bare Ru(0001), reaction Ru(tmm)(CO)3 → C7H5O3Ru* + H* (by C-H scission; Ru(tmm)(CO)3 = tricarbonyl(trimethylenemethane)ruthenium) at a full inhibitor layer of benzoic acid (bound by PhCOOH → C7H5O2* + ½ H2; 1.9 per nm²), 1.57 nm² cell, gas at 10 Pa
functional: transition-state theory on optB88-vdW//r2SCAN+rVV10
remark: not checked against measurements; the inhibitors move aside, over an unknown barrier; with estimated vibrations
log10 of the rate constant of the reaction from the adsorbed state in s⁻¹ (250 °C): -6.2

amorphous HfO2 with 6.7 OH per nm², reaction HfCl4 → HfCl3* + Cl* at a full inhibitor layer of imidazole (bound by imidazole + OH* → C3H3N2* + H2O; 3.3 per nm²), 1.19 nm² cell, gas at 10 Pa
functional: transition-state theory on optB88-vdW//r2SCAN+rVV10
remark: not checked against measurements; from a constrained structure, not a true saddle; one patch of a glass that a learned potential made; with estimated vibrations
log10 of the rate constant of the reaction from the adsorbed state in s⁻¹ (250 °C): 4.3

bare copper(111), reaction [C4H10O3Si]H* + Ru(EtCp)2 → [C4H10O3Si]Ru(EtCp)* + EtCpH (Ru(EtCp)2 = bis(ethylcyclopentadienyl)ruthenium) at a full inhibitor layer of butyltrihydroxysilane (bound by Si(nBu)(OH)3 → SiC4H11O3* + ½ H2; 5.4 per nm²), less one molecule per cell,, 1.48 nm² supercell, gas pressure 10 Pa
functional: transition-state theory on optB88-vdW//r2SCAN+rVV10
remark: not checked against measurements; from a constrained structure, not a true saddle; the reference layer relaxed to a lower form; with estimated vibrations
log10 of the rate constant of the reaction from the adsorbed state in s⁻¹ (250 °C): -29.2

(101) face of α-cristobalite (SiO2) bearing 4.9 single silanol groups per square nanometer, reaction O-H* + Ru(PhEt)(Et-chd) → O-Ru(Et-chd)(PhEt·H)* (Ru(PhEt)(Et-chd) = (1-ethyl-1,4-cyclohexadiene)(ethylbenzene)ruthenium), 1.63 nm² supercell, gas pressure 10 Pa
functional: transition-state theory on rev-vdW-DF2//r2SCAN+rVV10
remark: this method missed its lab check on sticking probabilities; a lower path may exist; with estimated vibrations
log10 of the rate constant of the reaction from the adsorbed state in s⁻¹ (250 °C): -4.1

bare tungsten(110), reaction [C5H14NSi]* + Y(MeCp)3 → MeCp* + [C5H14NSi]Y(MeCp)2* (Y(MeCp)3 = tris(methylcyclopentadienyl)yttrium) at a full inhibitor layer of (dimethylamino)trimethylsilane (bound by SiMe3(NMe2) → SiC5H14N* + ½ H2; 2.0 per nm²), 1.48 nm² supercell, gas pressure 10 Pa
functional: transition-state theory on rev-vdW-DF2//r2SCAN+rVV10
remark: not checked against measurements; from a constrained structure, not a true saddle; with estimated vibrations
log10 of the rate constant of the reaction from the adsorbed state in s⁻¹ (250 °C): -6.2